First-principles data

| compound | space group | case | method | remark | result |
|---|---|---|---|---|---|
| gas-phase ligand exchange between HfH3F and BH3 to form HfH4 and BH2F | - | - | r2SCAN-D4//ωB97X-D3(BJ) | not checked against measurements | reaction enthalpy at 298 K 108.7 kJ/mol |
| amorphous indium gallium zinc oxide with an atomic ratio of In:Ga:Zn = 3:1:2 | - | O atom (bonded to 2 In and 2 Zn; 2.67 Å from the defect) at an O vacancy (charge 0; the missing O was bonded to 3 In and 1 Ga; nearest metals In at 1.9 Å, In at 2.1 Å, In at 2.3 Å, Ga at 2.9 Å and Zn at 3.3 Å) | DFT (r2SCAN) | not checked against measurements; a learned potential made the glass; with the core hole its sign may differ | initial-state O 1s binding-energy shift (relative to its element's mean in the defect-free film) 0.07 eV; initial-state O 1s binding-energy shift (relative to the same atom without the defect) -0.26 eV |
| bixbyite (Ia-3) Y2O3 with a hydroxylated (111) face carrying bridging OH at an areal density of 3.1 nm⁻² | - | O atom (in C5H7O2; bonded to C, and to 2 Y of the surface) of reacted acetylacetone (enol) (split into C5H7O2 (on Y) and H (on O)), areal coverage of 0.52 per square nanometer | HSE06 ΔSCF on r2SCAN+rVV10 geometries | its lab check passed, but had no case like this; other products may be lower | core-level O 1s binding energy (from the vacuum level of the adsorbate-free surface, calibrated to one measured line) 535.68 eV; core-level O 1s binding-energy shift (relative to the substrate's own line) 2.87 eV |
| bare rutile SnO2(110) | - | etch step PF3(g) → F (on 1 Sn) + PF2 (on 1 O and 1 Sn) (PF3 breaking its P-F bond), 1.29 nm² cell | r2SCAN+rVV10 | sensitive to the slab's thickness; charges from the smooth valence density | total Bader charge of the atoms that came from the gas (at the transition state) 0.01 e; total Bader charge of the atoms that came from the gas (with the products adsorbed) 0.03 e |
| entrance-channel complex of the gas-phase IrH(PF3)4 + Cl → Ir(PF3)4 + HCl abstraction | - | S = 1/2 | r2SCAN-D4//ωB97X-D3(BJ) | not checked against measurements; strong spin-orbit coupling is left out | enthalpy at 298 K relative to the separated reactants -123.3 kJ/mol |
| amorphous indium gallium zinc oxide with an atomic ratio of In:Ga:Zn = 1:3:6 | - | O atom (bonded to 1 In, 1 Ga and 2 Zn; 3.46 Å from the defect) at an O vacancy with one H 4.0 Å away (charge -1; as H on metal; the missing O was bonded to 2 Ga and 2 Zn; the metals nearest to the vacant site are Ga at 1.3 Å, Zn at 1.8 Å, Zn at 2.0 Å, Zn at 3.1 Å and Ga at 3.6 Å) | LAK on r2SCAN geometries | such values missed their lab check; a learned potential made the glass; metals trap two of the electrons, and in HSE06 such forms are almost never as stable as charge +1; includes a lasting rearrangement of the glass; the sign means little, as η is near 1 | quadrupole coupling C_Q of ¹⁷O 1.06 MHz |
| hydroxylated m-ZrO2(-111) at a bridging OH coverage of 4.5 nm⁻² | - | surface Zr atom (bonded to 6 O and H; 1.3 Å below the adsorbate-free surface's top heavy atom) beside the adsorbed product of the step O-H* + SiH2Cl2 → O-SiH2Cl* + HCl, areal coverage of 0.75 per square nanometer | PBEsol ΔSCF on r2SCAN+rVV10 geometries | its lab check passed, but had no case like this; the product may have lower forms; less sure for a transition metal in a compound | core-level Zr 3d5/2 binding-energy shift (relative to the substrate's own line) 0.10 eV |
| Sb_Ti-doped cubic SrTiO3 (Pm-3m) at 6.25% Ti-site occupancy (1.0×10^21 cm^-3) | - | periodic neutral impurities, r2SCAN lattice of the undoped host, spin-orbit coupling neglected | TASK on r2SCAN geometries | not checked against measurements; forms that distort the whole host were lower | dopant scattering potential for electrons (rms matrix element times cell volume, between states 0.80 Å⁻¹ apart and 0.09 eV from the band edge) 43 eV Å³ |
| gaseous Si(nBu)F3 | - | name: butyltrifluorosilane | binary-encounter-Bethe (BEB) theory on G0W0 levels//ωB97X-D3(BJ) | not checked against measurements | electron energy at the peak of the ionization cross section 88 eV |
| amorphous indium gallium zinc oxide with an atomic ratio of In:Ga:Zn = 1:3:2 | - | Zn atom (with a share of the trapped electrons; neighbours O at 1.94 and 1.98 Å; nearest metal Zn at 2.43 Å; 3.74 Å from the defect) at an O vacancy holding one H (charge -1; as H on metal; the missing O was bonded to 2 Ga and 2 Zn; nearest metals Ga at 1.8 Å, Zn at 2.2 Å, Ga at 2.4 Å, Zn at 3.3 Å and Ga at 3.6 Å) | HSE06 ΔSCF on r2SCAN geometries | not checked against measurements; a learned potential made the glass; metals trap two of the electrons, and in HSE06 such forms are almost never as stable as charge +1; without the cell's charged background, about 0.2 eV higher per unit of positive charge | core-level Zn 2p binding-energy shift (relative to its element's mean in the defect-free film) 0.34 eV |
| amorphous In-Zn oxide (In:Zn = 1:1) | - | Zn atom (bonded to 4 O; 3.75 Å from the defect) at an O vacancy (charge +2; the missing O was bonded to 4 In; nearest metals In at 2.2 Å, In at 2.3 Å, In at 2.4 Å, In at 2.8 Å and Zn at 3.2 Å) | LAK on r2SCAN geometries | such values missed their lab check; a learned potential made the glass | quadrupole coupling C_Q of ⁶⁷Zn 18.5 MHz |
| ZrSiO4 (amorphous) | - | reaction Si-O + NH3 → Si-NH2 + H-O of one molecule with one Si-O bond, at one 1.64 Å bond of the attacked SiO4 unit, selected for low transition-state energy, the leaving O bound to 1 Si and 2 Zr at 100° and 137° from the bond | transition-state theory on r2SCAN+rVV10 | not checked against measurements; a learned potential made the glass; other bonds change too; the search is unsure in glasses with a metal; includes the molecule's move from another atom, where it may react more easily; no tunnelling or back reaction | log10 of the rate constant in s⁻¹ (once the molecule is beside the bond, 400 °C) 4.3; log10 of the rate constant in s⁻¹ (once the molecule is beside the bond, 900 °C) 7.7 |
| hafnia | No. 29 | interstitial Ag atom | hybrid DFT (HSE06) | this charge state isn't settled | distance from the Ag atom to its nearest neighbour, O (charge -5) 2.20 Å |
| amorphous indium gallium zinc oxide with an atomic ratio of In:Ga:Zn = 1:4:1 | - | O atom (bonded to 1 In and 2 Ga; 3.98 Å from the defect) at an O vacancy holding one H (charge -1; as H on metal; the missing O was bonded to 1 In and 3 Ga; nearest metals Ga at 1.8 Å, Ga at 2.0 Å, In at 2.5 Å, Ga at 2.5 Å and Ga at 3.1 Å) | DFT (r2SCAN) | not checked against measurements; a learned potential made the glass; metals trap two of the electrons, and in HSE06 such forms are almost never as stable as charge +1; without the cell's charged background, about 0.2 eV higher per unit of positive charge; with the core hole its sign may differ | initial-state O 1s binding-energy shift (relative to its element's mean in the defect-free film) 0.11 eV; initial-state O 1s binding-energy shift (relative to the same atom without the defect) -0.19 eV |
| a-InGaZnO4 with 6.9 surface OH sites per nm² | - | band of the rock of CH3 bonded to C (mixed with the rock of CH2 bonded to C and N; the higher in wavenumber of 2 such; one mode per cell) at the reacting site before the step O-SiH2(NEt2)* + H2O → O-SiH2(OH)* + HNEt2 (earlier: SiH2(NEt2)2 binds at O-H and loses NEt2 as HNEt2), 1.2 nm² surface cell | r2SCAN+rVV10 | such values missed their lab check in r2SCAN+rVV10; one small patch, and a learned potential made the glass | harmonic wavenumber 1131 cm-1 |
| step AlH(CH3)* → AlH* + CH3* on the (001) surface of η2-CuAl (b < c < a) with Al/Cu termination | - | - | harmonic transition-state theory on r2SCAN+rVV10//rev-vdW-DF2 | the same calculation in rev-vdW-DF2 missed its lab check on barriers; the barrier may be too low, as DFT didn't follow the whole path | log10 of the forward rate constant in s⁻¹ (200 °C) 2.9; log10 of the forward rate constant in s⁻¹ (300 °C) 4.5; log10 of the forward rate constant in s⁻¹ (400 °C) 5.6; log10 of the backward rate constant in s⁻¹ (300 °C, per site at unit coverages) 5.8 |
| reaction Ir(cod)Cp(g) + 1/2 CH3OH(g) → Ir(s) + cod(g) + CpH(g) + 1/2 HCHO(g) | - | cod: 1,5-cyclooctadiene | RPBE//rev-vdW-DF2 | this method missed its lab check, putting depositions too far uphill | electronic reaction energy 0.15 eV; reaction free energy with each gas at 1 bar (200 °C) -0.85 eV; reaction free energy with each gas at 1 bar (300 °C) -1.04 eV; reaction free energy with each gas at 1 bar (400 °C) -1.23 eV |
| the reaction CH2OH* → CHOH* + H* on Al/Cu-terminated θ-CuAl2(101) | - | - | rev-vdW-DF2 | - | C-H distance in the transition state (breaking bond) 1.78 Å; magnitude of the transition state's imaginary frequency (rigid slab) 966 cm-1; net Bader charge on the adsorbate in the transition state -1.23 e; zero-point correction to the forward barrier -0.15 eV |
| fluorinated (-111) surface of monoclinic HfO2 with 18.3 F atoms per nm² | - | reaction Hf(acac)* + F* + Sn(acac)2(g) → Hf(acac)2* + SnF(acac)(g) at a top Hf atom (originally bonded to 6 F; already out on the surface, 6.3 Å from its lattice site), 1.31 nm² cell of a rebuilt version of the surface | rev-vdW-DF2//r2SCAN+rVV10 | not checked against measurements; the surface has many rebuilt forms, and lower ones may exist; the surface is metastable, as it has a lower form | reaction energy of the ligand's uptake -0.86 eV |
| Ge DB backed by three Ge atoms near the Ge(001)/HfO2 interface | - | 0.7 Å into the Ge from interface 2, the lower (001) face of Ge against HfO2, total charge -1, reaction: Ge-H + H in a bond of the channel → bare Ge + H2 | hybrid DFT (HSE06) | one path at one site in one model; the bonds that change differ from those named; not checked against measurements | energy of the initial state relative to the neutral dangling bond alone, H2 in the gas and an electron at the conduction edge of Ge 0.12 eV; energy of the transition state relative to the neutral dangling bond alone, H2 in the gas and an electron at the conduction edge of Ge 0.93 eV; energy of the final state relative to the neutral dangling bond alone, H2 in the gas and an electron at the conduction edge of Ge -0.66 eV |
| tetragonal STO | - | complex of a Na-for-Sr substitution and a Na-for-Sr substitution, charge -1, spin 1/2, about C1 symmetry, nucleus: Na with 8 O at 2.54 to 2.85 Å, part of the defect, 2.83 Å from the atom with the most spin | PBEsol on HSE06 geometries | this charge is never the stable one; some of the distortion may be the host's own; the isotropic part lacks core polarization | isotropic ²³Na hyperfine coupling a -1.29 MHz; axial ²³Na hyperfine coupling b (A∥ = a + 2b) 0.45 MHz |
| Zn/1T-PtS2 monolayer with one upper-face S monovacancy (one Zn atom, no substrate) | - | binding site reached from above, in-plane periodic sheet, 47 atoms per cell excluding the adatom | r2SCAN+rVV10 | - | highest filled level relative to the vacuum (on the atom's side) -5.77 eV; lowest empty level relative to the vacuum (on the atom's side) -5.08 eV |
| the reaction CH3CH(CH3)OH* → CH3CH(CH2)OH* + H* on Mo(110) precovered with 2.3 (Cp) per nm² | - | 1.75 nm² cell | r2SCAN+rVV10//rev-vdW-DF2 | the same calculation in rev-vdW-DF2 missed its lab check on clean surfaces' barriers; the clean surface's cell may differ in width | energy of the transition state less that on the clean surface, both relative to the gas 0.31 eV |
| gaseous MoCl3(OiPr) | - | name: trichloro(isopropoxo)molybdenum | G0W0@ωB97X-D3(BJ)//ωB97X-D3(BJ) | not checked against measurements | binding energy of occupied level 1 (counted from the highest, with levels of like energy grouped) 8.5 eV; binding energy of occupied level 2 (counted from the highest, with levels of like energy grouped) 11.2 eV; binding energy of occupied level 3 (counted from the highest, with levels of like energy grouped) 11.4 eV; binding energy of occupied level 4 (counted from the highest, with levels of like energy grouped) 11.6 eV; binding energy of occupied level 5 (counted from the highest, with levels of like energy grouped) 11.6 eV; binding energy of occupied level 6 (counted from the highest, with levels of like energy grouped) 12.0 eV |